First-principles data

Q: What does DFT-r2SCAN give for the (11-20) facet of trigonal CaScCu2Ge2 (space group P-3m1) (4.2 Å film)?
A: The surface energy is 1.33 J/m².

Q: What does DFT-r2SCAN give for the (100) facet of orthorhombic Zn2CdTe3 (space group Cmc2_1) (19.7 Å film)?
A: The electron affinity is 3.56 eV.

Q: What does HISS give for the (001) surface of Y5InTe4 (space group I4/m) (9.1 Å film) (remark: doubtful: it includes the strain energy of another functional's geometry)?
A: The surface energy is 0.53 J/m².

Task: estimate the MACE-MPA-0+D3(BJ) (machine-learned potential) result for a Mg_Na center in cubic NaAg3HfS4 (space group P-43m) (1 in 4).
Answer: substitution energy 0.66 eV

Q: What does DFT (LDA) give for the (11-20) facet of rhombohedral LaYGeSe (space group R3m) (8.4 Å film)?
A: The density of states within about 0.2 eV of the Fermi level is 0.558 states/eV per atom.

Task: estimate the PET-OMat-S (machine-learned potential) result for orthorhombic V3WRu2 (space group Cmmm) (remark: without LO-TO splitting).
Answer: highest zone-center phonon frequency 313 cm⁻¹

Task: estimate the DFT-HSE06 result for Sn3Ge3N8 (space group Imm2).
Answer: lattice constant a 6.075 Å, lattice constant b 6.131 Å, lattice constant c 8.602 Å, density 7.111 g/cm³, mean distance to the nearest neighbour 1.986 Å and mean distance from Ge to its 4 nearest neighbours 1.990 Å

Task: estimate the MACE-MPA-0 (machine-learned potential) result for orthorhombic Pd4Ag (space group Immm).
Answer: volume 16.0 Å³ per atom

Task: estimate the DFT-r2SCAN result for a neutral Vac_Ge center (site 1 of 2) in tetragonal Ge (space group P4_2/mnm) (48-atom cell, from the pure elements) (remark: doubtful).
Answer: formation energy 3.53 eV

Task: estimate the DFT-r2SCAN result for a neutral La_i center in tetragonal MgLa2Rh4Si3 (space group P-4m2) (30-atom cell).
Answer: density of states within about 0.4 eV of the Fermi level 0.498 states/eV per atom

Q: What does DFT-HSE06 give for PdCu5 (space group Cmmm)?
A: The density of states within about 0.4 eV of the Fermi level is 0.227 states/eV per atom.

Task: estimate the BEEF-vdW result for W3Mo5 (space group Im-3m).
Answer: density of states within about 0.4 eV of the Fermi level 0.600 states/eV per atom